Computed values

| Crystal | Space group | System | Functional | Remark | Result |
|---|---|---|---|---|---|
| gas-phase dissociative ionization e⁻ + TiCl4(NMe3) → TiCl3(NMe3) + Cl⁺ + 2 e⁻ | - | - | r2SCAN-D4//ωB97X-D3(BJ) | not checked against measurements | thermochemical threshold energy at 0 K 16.44 eV |
| NH3-mediated Si–O bond scission in the SiO2 model cluster Si(OH)2F-OSi(OH)3 in water | - | 3 additional explicit water molecules, 1 M etchant, associative mechanism | ωB97M-V/SMD//B3LYP-D4 | this method missed its lab check | gas-phase electronic part of the Gibbs energy barrier at 25 °C -6.5 kJ/mol; continuum solvation part of the Gibbs energy barrier at 25 °C 4.0 kJ/mol; zero-point part of the Gibbs energy barrier at 25 °C 15.6 kJ/mol; thermal enthalpy part of the Gibbs energy barrier at 25 °C -13.1 kJ/mol; entropic (-TΔS) part of the Gibbs energy barrier at 25 °C 84.5 kJ/mol |
| Si(100)-(2×1) with coadsorbed OH and H (one pair per dimer, all OH along one edge of the dimer row) | - | band of the antisymmetric deformation of CH3 bonded to N (the higher in wavenumber of 2 such; 3 modes per cell) at the reacting site after the step O-H* + Hf(NEtMe)4 → O-Hf(NEtMe)3* + HNEtMe, supercell cross-section 1.2 nm² | DFT (PBEsol) | the product may have lower forms | harmonic wavenumber (intensity-weighted mean) 1436 cm-1 |
| SiO2(101) surface in the α-cristobalite phase with a silanol number of 4.9 OH/nm² (single silanols) | - | etch step (*O)2SiF2 + H2(g) → (*O)SiHF2 + *OH (H2 breaking the Si-O back bond; once the site has reacted with 1 HF), supercell cross-section 1.63 nm² | r2SCAN+rVV10 | charges from the smooth valence density | Bader charge of the reacting Si atom at the transition state 3.23 e; Bader charge of the reacting O atom at the transition state -1.51 e |
| HfO2:Ce (12.5 cat%) in the monoclinic P21/c phase | - | in-plane cell vectors of the polar phase's (111) plane scaled by +2% biaxial strain, own orientation of lowest energy, one special quasi-random Hf28Ce4O64 cell | r2SCAN+rVV10 | - | density 9.984 g/cm³; effective polar phonon frequency 320 cm-1 |
| zinc-blende BN | - | P interstitial defect, +1 charge state, excluding phonon scattering by free carriers | r2SCAN + T-matrix and Boltzmann transport | this method missed its lab check on dopants that give free carriers; the defect's scattering is probably a little low; rough, as it's largely extrapolated to long waves | lattice thermal conductivity at 300 K (1e21 defects/cm³) 72.2 W/(m K) |
| wurtzite GaN doped with 4.17% B on the cation sites | - | (0001)-oriented film at +2% biaxial strain, single Ga46B2N48 special quasirandom structure, monodomain | r2SCAN+rVV10 | not checked against measurements | elastic constant C11 336 GPa; elastic constant C12 107 GPa; elastic constant C13 92 GPa; elastic constant C33 374 GPa; elastic constant C44 103 GPa |
| F occupying the oxygen site in underdense a-InGaZnO4 (ρ = 5.24 g cm⁻³) | - | where the host O had bonds of 1.91 Å to Ga, 1.95 Å to Zn and 2.17 Å to In | HISS | a learned potential made the glass; not checked against measurements; one site in one model | reaction energy of filling the O vacancy (negative if favourable) (from ½F2, charge 0 when empty and +1 when filled, Fermi level at the conduction band minimum) -4.28 eV; reaction energy of filling the O vacancy (negative if favourable) (from ½F2, charge +2 when empty and +1 when filled, Fermi level at the conduction band minimum) -5.84 eV |
| gas-phase dissociative ionization e⁻ + (SiMeCl2)2 → CH3SiCl2SiCl2 + CH3⁺ + 2 e⁻ | - | parent molecule: 1,1,2,2-tetrachloro-1,2-dimethyldisilane | CCSD(T)//ωB97X-D3(BJ) | not checked against measurements | thermochemical threshold energy at 0 K 13.66 eV |
| RuCl(ads) on RuAl(100) (Al-term., 5.6 CH3/nm² preadsorbed) | - | cell cross-section 1.07 nm^2 | rev-vdW-DF2 | this method missed its lab check on clean surfaces | formation energy (against Ru(s), HCl(g) and H2(g)) -0.03 eV; change in adsorption energy from the clean surface (positive if weaker) 0.43 eV |
| beta-Si3N4 (0001) surface, 6.0 NH2/nm² + 6.0 NH/nm² | - | reaction N-H* + Ta(NMe2)5 → N-Ta(NMe2)4* + HNMe2 (first ligand exchange), periodic surface cell, 1.50 nm² | rev-vdW-DF2//r2SCAN+rVV10 | r2SCAN+rVV10 missed its lab check on barriers | activation barrier (from the adsorbed state) 1.62 eV; transition-state energy (relative to the separated reactants) 1.03 eV; reverse barrier (from the adsorbed products) 0.43 eV |
| ZrNi2Si2 | I4/mmm | - | RPBE + Boltzmann transport | the same calculation in r2SCAN missed its lab check | phonon-limited resistivity at 373 K (along a) 22.2 μΩ cm; phonon-limited resistivity at 373 K (along c) 12.2 μΩ cm; phonon-limited resistivity at 373 K (averaged over directions) 17.4 μΩ cm |
| reaction of TiBr4 with HCl to form TiBr3Cl and HBr in the gas phase | - | - | CCSD(T)//ωB97X-D3(BJ) | the same calculation in ωB97M-V missed its lab check on activation energies; its basis overbinds saddles with such heavy atoms, so the barrier is probably too low | activation enthalpy at 298 K (from separated reactants, singlet path) 60.3 kJ/mol |
| gaseous TaEtCl⁺ | - | triplet, rearranged, cation of: chloro(ethyl)tantalum | ωB97M-V//ωB97X-D3(BJ) | the singlet is spin-contaminated, so the true gap is probably about twice this | electronic energy of the singlet relative to the triplet 0.10 eV |
| rearranged form of bare C54-TiSi2(001), after adsorbing 3.8 H per nm² | - | 1.57 nm^2 surface supercell | r2SCAN+rVV10 | - | work function 4.27 eV; change in work function from the unmodified surface -0.23 eV |
| tetragonal (P42/nmc) Hf0.5Zr0.5O2 with Lu on 6.25% of the cation sites and Ta on 6.25% of the cation sites | - | stress-free, one quasi-random Hf14Zr14Lu2Ta2O64 cell | r2SCAN+rVV10 | not checked against measurements | shortest edge of the pseudocubic cell 5.068 Å; middle edge of the pseudocubic cell 5.075 Å; longest edge of the pseudocubic cell 5.192 Å |
| N(CH3)2* dissociation into CH3NCH2* + H* on ScSi(010) (Sc/Si termination, c < a < b setting) | - | - | harmonic transition-state theory on rev-vdW-DF2 | this method missed its lab check on barriers | log10 of the forward rate constant in s⁻¹ (200 °C) 4.3; log10 of the forward rate constant in s⁻¹ (300 °C) 5.8; log10 of the forward rate constant in s⁻¹ (400 °C) 6.9 |
| wurtzite GaN doped with 4.17% Yb on the cation sites | - | zero stress, single Ga46Yb2N48 SQS, homogeneous polarization switching via the nonpolar h-BN-like phase | r2SCAN+rVV10 | - | mean travel of the anions relative to the cations 1.273 Å; effective charge of an anion over its travel -2.97 e |
| amorphous carbon-doped silicon oxide (SiCOH) with a methyl/Si molar ratio of unity (represented by Si22C22O33H66) | - | reaction Si-O + HBr → Si-Br + H-O of one molecule with one Si-O bond, for one representative 1.63 Å Si–O bond, attacked Si coordinated by 3 O and 1 C, leaving O by 2 Si, Si–O–Si angle 130° | r2SCAN on r2SCAN+rVV10 geometries | not checked against measurements; the glass is a bond-switching model | energy of the molecule beside the bond before it reacts (relative to the free gas and the empty glass) -0.04 eV |
| amorphous indium gallium zinc oxide with an atomic ratio of In:Ga:Zn = 1:1:4 | - | metal atom (of those within 4 Å) whose 1s level changes most at interstitial H (charge +1) | LAK ΔSCF on r2SCAN geometries | not checked against measurements; a learned potential made the glass; some sites include a lasting rearrangement of the glass | scatter (1σ) of the core-level Zn 2p binding-energy shift (over 8 sites where that is Zn) 0.44 eV |
| anatase TiO2:In,H (1 In replacing Ti, 1 interstitial H, 8-formula-unit cell) | - | lowest-energy arrangement identified, unstressed, Cm, a ≤ b in the ideal anatase setting | DFT-LDA | not checked against measurements | lattice constant a 3.734 Å; lattice constant b 3.791 Å; lattice constant c 9.746 Å; volume per formula unit 34.48 Å³ |
| TiO2(101) (anatase, clean surface) | - | etch step PF3(g) → F (on 1 Ti) + PF2 (on 1 O and 1 Ti) (PF3 breaking its P-F bond), supercell cross-section 1.16 nm² | transition-state theory on rev-vdW-DF2//r2SCAN+rVV10 | not checked against measurements | log10 of the rate of crossing the barrier in s⁻¹ (from the gas at 1 Torr, per free site, 25 °C) -4.9; log10 of the rate of crossing the barrier in s⁻¹ (from the gas at 1 Torr, per free site, 250 °C) -2.3; log10 of the rate of crossing the barrier in s⁻¹ (from the gas at 1 Torr, per free site, 600 °C) -0.7; log10 of the rate constant of crossing the barrier in s⁻¹ (from the adsorbed state, 25 °C) -0.1; log10 of the rate constant of crossing the barrier in s⁻¹ (from the adsorbed state, 250 °C) 4.9; log10 of the rate constant of crossing the barrier in s⁻¹ (from the adsorbed state, 600 °C) 7.6 |
| *Al(CH3CH(CH2)CH3)2(Me-amd) → *Al(CH3CH(CH2)CH3)2 + *Me-amd over IrAl(110) (Al/Ir-terminated) | - | Me-amd: N,N'-dimethylacetamidinate | r2SCAN+rVV10//rev-vdW-DF2 | this method puts whole depositions too far uphill | reaction energy (each species adsorbed separately) -0.29 eV |
| H-passivated Si(001)-(2×1) | - | reaction SiH3(g) + H* → SiH4(g) (abstraction by a radical) at a surface Ge atom next to Ge, periodic surface cell, 2.36 nm² | transition-state theory on HSE06-D3(BJ)//r2SCAN+rVV10 | r2SCAN+rVV10 missed its lab check on barriers | log10 of the rate constant of crossing the barrier in s⁻¹ (from the adsorbed state, 800 °C) 11.9 |
| B-substituted GaN in the zinc blende structure, with a B cation site fraction of 16.7% | - | unstressed, disorder represented by a single Ga40B8N48 quasirandom cell | DFT (PBEsol) | not checked against measurements | lattice constant a 4.349 Å |
| gas-phase reaction [AlCl2(OH)]2 → 2 AlCl2(OH) | - | - | ωB97M-V//PBE0-D3(BJ) | not checked against measurements | dissociation enthalpy at 298 K 262.4 kJ/mol; Gibbs energy of reaction at 298 K and 1 bar 202 kJ/mol; Gibbs energy of reaction at 500 K and 1 bar 159 kJ/mol; Gibbs energy of reaction at 700 K and 1 bar 116 kJ/mol |
| a free-standing (111) film of 10 cation layers cut from monoclinic (P21/c) ZrO2 | - | bare | LDA on r2SCAN+rVV10 geometries | not checked against measurements | surface energy (mean of both faces) 1.52 J/m2; energy relative to the bulk monoclinic (P21/c) phase 234.7 meV per cation; magnitude of the difference between its faces' vacuum levels 0.00 eV |
| adsorbed Mo cluster of size n = 5 on Ru(0001) | - | without surface reaction | r2SCAN+rVV10 | this method missed its lab check | energy of the heaped or upright form less the flat-lying form 1.33 eV |
| MoO2(NH2)Br(a) + H(a) → MoO2(NH2)(a) + HBr(a) step on a β-Mo2N(001) slab with both Mo and N in the terminating layer | - | - | r2SCAN+rVV10//rev-vdW-DF2 | the same calculation in rev-vdW-DF2 missed its lab check; the program warned about an electronic state; probably too high; no saddle, and the path may rise further; the top lies below the separated reactants or products | energy of the proposed path's top above the separately adsorbed reactants 2.34 eV |
| Zr at the Cu(111)/β-Si3N4(0001) coincidence interface | - | one solute per 0.50 nm² of interface, lattice-matched at 9:1 surface cells with a 0° twist, mismatch strain of -0.3% and -0.3% taken up by Si3N4 | DFT (r2SCAN) | not checked against measurements; an idealized interface, with no sites tried inside the Si3N4; the conductor would break within itself first; the fracture surfaces are metastable; includes a transfer of charge that parted faces wouldn't have | free-surface segregation energy from a substitutional site in bulk Cu (negative if bound) (solute on the Si3N4 fracture surface) -2.52 eV |
| the gas-phase reaction Sc(OSiMe3)3 → Sc(OSiMe3)2 + OSiMe3 | - | - | a collision-limit estimate on ωB97M-V//PBE0-D3(BJ) | not checked against measurements | log10 of an upper bound on the high-pressure rate constant in s⁻¹ (200 °C) -42.6; log10 of an upper bound on the high-pressure rate constant in s⁻¹ (300 °C) -32.0; log10 of an upper bound on the high-pressure rate constant in s⁻¹ (400 °C) -24.5 |
| gaseous AlCpH2 | - | name: (cyclopentadienyl)dihydridoaluminium | ωB97M-V without VV10//ωB97X-D3(BJ) | - | dipole moment 1.88 D |